Simulation summary

ZrMoS4 [P-3m1] by BEEF-vdW -> average DOS within approximately ±0.4 eV of the Fermi level 0.258 states/eV per atom
Sr3LaTaAl3O12 [Amm2] by GGA-PBEsol -> average DOS within approximately ±0.4 eV of the Fermi level 0.436 states/eV per atom
In₃Pd₂ [P-3m1, No. 164], Hf replacing Pd (Hf_{Pd}), substituted fraction x = 1/12 by mBEEF -> average DOS within approximately ±0.4 eV of the Fermi level 0.327 states/eV per atom
Cr₅CuSe₈ [I-4m2, No. 119], Zn replacing Cr (Zn_{Cr}) (4-fold site), substituted fraction x = 1/10 by DFT-LDA -> average DOS within approximately ±0.4 eV of the Fermi level 0.332 states/eV per atom, spin polarization near the Fermi level 70.85 %, net spin magnetic moment per cell 25.97 Bohr magnetons, highest spin moment of any atom 3.180 Bohr magnetons
Se₄WZn [Pnc2, No. 30] by HSE06 hybrid DFT -> average DOS within approximately ±0.4 eV of the Fermi level 0.215 states/eV per atom
Cu3Au-type InPt₃, Ni replacing Pt (Ni_{Pt}), substituted fraction x = 1/24 by r2SCAN meta-GGA -> average DOS within approximately ±0.4 eV of the Fermi level 0.704 states/eV per atom
Sc3HfZr2Ir6 [Cmmm] by DFT-LDA -> average DOS within approximately ±0.4 eV of the Fermi level 0.606 states/eV per atom
Mo₃S₇SeTi [Pm, No. 6], neutral S-on-Mo antisite (S_{Mo}) (next to 5 S and 1 Se), calculated in a cell of 24 atoms by r2SCAN meta-GGA -> average DOS within approximately ±0.4 eV of the Fermi level 0.388 states/eV per atom